Computed values

Formula & Symmetry & Case & Functional & Result \\
\hline
orthorhombic La12Co5Bi & Immm & - & r2SCAN meta-GGA & saturation magnetic polarisation Js 0.006 T; spin polarization at the Fermi level 3 % \\
hexagonal Sc3RhIn3Ge2 & P-62m & - & r2SCAN meta-GGA & bulk modulus B 98 GPa \\
orthorhombic Zr2Se3S & Pmn21 & - & r2SCAN+rVV10 & shear elastic modulus 20.3 GPa; Young modulus 50.6 GPa; Poisson ratio 0.25; density 4.93 g/cm3; K 27.1 GPa; universal anisotropy index A^U 6.2 \\
monoclinic K3SbO4 & P2/c & Sb-121 Mossbauer data & r2SCAN meta-GGA & isomer shift (IS) at the Sb site relative to InSb 7.08 mm/s; e²qQ for Sb -4.61 mm/s; zz component of the Sb electric-field-gradient tensor in its principal axis system 10.5 ×10²¹ V/m²; EFG asymmetry parameter η at the Sb site 0.32 \\
monoclinic NiSn6Bi & C2/m & - & r2SCAN meta-GGA & calculated E_gap 0.00 eV \\
monoclinic phosphorus(III) oxide & P21/m & - & r2SCAN+rVV10 & hole effective mass mh* at 2° from the (100) normal 3.7 mₑ; b-axis hole effective mass 4.8 mₑ; mh* (2° from c) 8.6 mₑ \\
tetragonal YSc2Zn3 & P4/mmm & - & r2SCAN meta-GGA & Fermi-level DOS projected onto Y 4d orbitals (per eV per Y atom) 1.35; Fermi-level DOS projected onto Sc 3d orbitals (per eV per Sc atom) 1.32; Fermi-level DOS projected onto Zn 3d orbitals (per eV per Zn atom) 0.022 \\
rhombohedral Ba4Te3 & R-3m & - & r2SCAN+rVV10 & electron count per formula unit in the interstitial region 0.43 \\
Fe5Al2 & R-3m & - & r2SCAN meta-GGA & density 6.49 g/cm3 \\
monoclinic Cs6H3IBr2 & C2/m & - & r2SCAN meta-GGA & bandgap (r2SCAN, SOC not included) 3.41 eV \\
SrRh6GeAs3 & P-6m2 & - & r2SCAN meta-GGA & magnitude of the Ge quadrupole coupling constant 4.97 MHz; max. NQR freq. (Ge) 0.828 MHz; zz component of the As electric-field-gradient tensor in its principal axis system 4.88 ×10²¹ V/m²; EFG asymmetry parameter η at the As site 0.84; magnitude of the As quadrupole coupling constant 36.7 MHz; max. NQR freq. (As) 20.4 MHz \\
YNi2In & Pmma & - & r2SCAN meta-GGA & 44 component of the elastic stiffness tensor in Voigt notation 55.1 GPa; 55 component of the elastic stiffness tensor in Voigt notation 23.0 GPa; 66 component of the elastic stiffness tensor in Voigt notation 77.3 GPa \\